Within HSE06 hybrid DFT, the random-alloy phase of ZnSi(As0.25P0.75)2 (I-42d) is found to have a band gap from the valence band maximum to the conduction band edge near k = (0.07, 0, 1) of 2.07 eV.
The random-alloy phase of Mo(Se0.9715O0.0285)2 (R3m) was studied in HSE06 hybrid DFT, where its band gap from the valence band maximum to the conduction band edge near k = (0.33, 0.33, 0.25) equals 1.50 eV.
The random-alloy phase of Ti0.733Zr0.267S3 (P21/m) was studied in HSE06 hybrid DFT, where its band gap from the valence band maximum to the conduction band edge near k = (0.22, 0, −0.02) equals 1.58 eV, its band gap to the lowest conduction band at (0.5, 0, −0.5) on the Brillouin zone boundary equals 1.63 eV and its band gap to the lowest conduction band at (0.5, 0, 0) on the Brillouin zone boundary equals 1.71 eV.
Within HSE06 hybrid DFT, the random-alloy phase of HfSe1.125S1.875 (P21/m) is found to have a band gap to the lowest conduction band at (0.5, 0, 0) on the Brillouin zone boundary of 1.72 eV and a band gap to the lowest conduction band at (0.5, 0, −0.5) on the Brillouin zone boundary of 1.75 eV.
The random-alloy phase of BaSn0.2Zr0.8(PO4)2 (C2/m) was studied in HSE06 hybrid DFT, where its band gap from the valence band maximum to the conduction band edge near k = (0.28, 0, −0.18) equals 6.27 eV and its band gap to the lowest conduction band at (0, 0, 0.5) on the Brillouin zone boundary equals 6.29 eV.
The random-alloy phase of Ge(Se0.75S0.25)2 (I-42d) was studied in HSE06 hybrid DFT, where its band gap from the valence band maximum to the conduction band edge near k = (0.23, 0, 1) equals 2.71 eV and its band gap to the lowest conduction band at (0.5, 0.5, 0) on the Brillouin zone boundary equals 2.88 eV.
Within HSE06 hybrid DFT, a random alloy of MgW0.35Mo0.65O4 (P2/c) is found to have a band gap from the valence band maximum to the conduction band edge near k = (0, 0.34, 0) of 4.18 eV, a band gap from the valence band maximum to the conduction band edge near k = (0.26, 0.36, −0.25) of 4.36 eV, a band gap from the valence band maximum to the conduction band edge near k = (0.5, 0.44, 0) of 4.36 eV, a band gap from the valence band maximum to the conduction band edge near k = (0.4, 0.29, 0.11) of 4.38 eV and a gap from the valence-band maximum to the Γ-point conduction-band edge of 4.45 eV.
Within HSE06 hybrid DFT, a random alloy of CuAl0.5Sc0.5O2 (R-3m) is found to have a band gap from the valence band maximum to the conduction band edge near k = (0.46, 0, 1.02) of 3.60 eV and a gap from the valence-band maximum to the Γ-point conduction-band edge of 3.63 eV.